Simulation summary

Within MS1, the (111) surface plane of L12 Pd3Y (4.7 Å film) is found to have a density of states within about 0.2 eV of the Fermi energy of 0.543 states/eV per atom.
The (110) surface plane of tetragonal CoFeNi (P4/mmm) (5.2 Å film) was studied in r²SCAN, where its density of states within about 0.2 eV of the Fermi energy equals 0.762 states/eV per atom, its spin polarization near EF equals -60.35 % and its largest atomic spin magnetic moment equals 3.179 μB.
Within GGA-PBEsol, the (110) surface plane of tetragonal Ni2PtRh (P4mm) (7.5 Å film) is found to have a density of states within about 0.2 eV of the Fermi energy of 1.808 states/eV per atom, a spin polarization near EF of -30.21 % and a largest atomic spin magnetic moment of 0.754 μB.
Within vdW-DF-cx, the (001) surface plane of orthorhombic CrHfP (Pnma) (11.2 Å film) is found to have a density of states within about 0.2 eV of the Fermi energy of 0.756 states/eV per atom, a spin polarization near EF of 19.15 % and a largest atomic spin magnetic moment of 0.565 μB.
Within GGA-PBEsol, a (110) film of Y4PtIn3 (about 10 Å thick (on the ordered crystal's own axes), with La for the outermost Y) is found to have a density of states within about 0.2 eV of the Fermi energy of 0.772 states/eV per atom.
Within vdW-DF2, the (100) surface plane of orthorhombic MnNi5 (Cmmm) (7.0 Å film) is found to have a density of states within about 0.2 eV of the Fermi energy of 1.580 states/eV per atom and a largest atomic spin magnetic moment of 3.711 μB.
Within HISS, the (101) surface plane of tetragonal CrIr (P4/mmm) (4.3 Å film) is found to have a density of states within about 0.2 eV of the Fermi energy of 0.663 states/eV per atom.
The (110) surface plane of tetragonal AgCu5 (P4/mmm) (5.6 Å film) was studied in HSE, where its density of states within about 0.2 eV of the Fermi energy equals 0.304 states/eV per atom.
Within r2SCAN+D3(BJ), the (100) surface plane of tetragonal AgTi2 (I4/mmm) (5.8 Å film) is found to have a density of states within about 0.2 eV of the Fermi energy of 1.383 states/eV per atom.
Within r²SCAN, the (110) surface plane of tetragonal Hf4InRh (P4/mmm) (4.6 Å film) is found to have a density of states within about 0.2 eV of the Fermi energy of 0.963 states/eV per atom.
Within HSE12s, the (10-10) surface plane of hexagonal Ge2Nb3SiTi3 (P-62m) (17.7 Å film) is found to have a density of states within about 0.2 eV of the Fermi energy of 0.391 states/eV per atom.
Within HSE, the (110) surface plane of tetragonal Ga3PdSc4 (P4/mmm) (9.4 Å film) is found to have a density of states within about 0.2 eV of the Fermi energy of 0.527 states/eV per atom.
A sheet of Ti2Sn3SSe9 (Cm) (2 layers) was studied in rVV10, where its density of states within about 0.2 eV of the Fermi energy equals 0.245 states/eV per atom.
Within HSE, orthorhombic In2MgPdPt2Zr3 (Amm2) is found to have a density of states within about 0.2 eV of the Fermi energy of 0.315 states/eV per atom.
Y2RuCo (Fm-3m) was studied in r²SCAN, where its density of states within about 0.2 eV of the Fermi energy equals 0.495 states/eV per atom, its mean Fermi velocity ⟨vF⟩ equals 6.363 10⁵ m/s, its isotropic shear modulus μ (Hill approximation) equals 52.41 GPa, its aggregate Young's modulus Y (VRH) equals 135.4 GPa, its stiffness matrix element C11 equals 198.8 GPa and its stiffness matrix element C12 equals 63.36 GPa.
Within r2SCAN+SOC, the (001) surface plane of orthorhombic Si6TaTi2 (C222) (19.6 Å film) is found to have a density of states within about 0.2 eV of the Fermi energy of 0.394 states/eV per atom.
Within GGA-PBEsol, the (110) surface of YZr2Ga (Cmcm) (12.5 Å film) is found to have a density of states within about 0.2 eV of the Fermi energy of 1.178 states/eV per atom.
Within GGA-PBEsol, the (110) surface plane of monoclinic Co2NiRu2Si10 (C2/m) (9.1 Å film) is found to have a density of states within about 0.2 eV of the Fermi energy of 0.422 states/eV per atom.
orthorhombic Pt5W (Cmmm) was studied in WC, where its density of states within about 0.2 eV of the Fermi energy equals 0.920 states/eV per atom.
The (100) surface plane of tetragonal CoPd3 (I4/mmm) (5.7 Å film) was studied in DFT-LDA, where its density of states within about 0.2 eV of the Fermi energy equals 1.561 states/eV per atom, its spin polarization near EF equals -61.48 % and its largest atomic spin magnetic moment equals 2.079 μB.
Within HSE, the (10-10) surface plane of trigonal Mn3PtRh2 (P-3m1) (7.4 Å film) is found to have a density of states within about 0.2 eV of the Fermi energy of 0.241 states/eV per atom, a spin polarization near EF of -4.18 % and a largest atomic spin magnetic moment of 4.451 μB.
Within GGA-PBEsol, the (11-20) surface of In5Te2SeS2 (R-3m) (4.1 Å film) (remark: doubtful) is found to have a density of states within about 0.2 eV of the Fermi energy of 0.121 states/eV per atom.
MoAs2 (C2/m) was studied in OFR2, where its density of states within about 0.2 eV of the Fermi energy equals 0.358 states/eV per atom.
Within HLE17, tetragonal Ga8Sn (I4/mmm) is found to have a density of states within about 0.2 eV of the Fermi energy of 0.391 states/eV per atom.
The (100) surface plane of tetragonal Ni2RuW (I-4m2) (3.7 Å film) was studied in r²SCAN, where its density of states within about 0.2 eV of the Fermi energy equals 1.222 states/eV per atom.
Within GGA-PBEsol, the (100) surface plane of monoclinic Cu3LaP2 (C2/m) (13.2 Å film) is found to have a density of states within about 0.2 eV of the Fermi energy of 0.407 states/eV per atom.
Within HSE, the (10-10) surface of Zr6CO2 (P-31m) (14.6 Å film) is found to have a density of states within about 0.2 eV of the Fermi energy of 0.547 states/eV per atom.
Within r²SCAN, hexagonal RhSb2Sr6 (P-62m) is found to have a density of states within about 0.2 eV of the Fermi energy of 0.750 states/eV per atom.
Within mTASK, the (10-10) surface plane of rhombohedral AgW6 (R-3) (10.3 Å film) is found to have a density of states within about 0.2 eV of the Fermi energy of 0.597 states/eV per atom.
orthorhombic AuNb5 (Cmmm) was studied in GGA-PBEsol, where its density of states within about 0.2 eV of the Fermi energy equals 0.895 states/eV per atom.
Within r2SCAN+D3(BJ), the (100) surface of Ag2CuSnSe4 (I-42m) (14.2 Å film) is found to have a density of states within about 0.2 eV of the Fermi energy of 0.486 states/eV per atom.
The (110) surface plane of tetragonal Ir4Rh (I4/m) (4.3 Å film) was studied in r²SCAN, where its density of states within about 0.2 eV of the Fermi energy equals 1.752 states/eV per atom.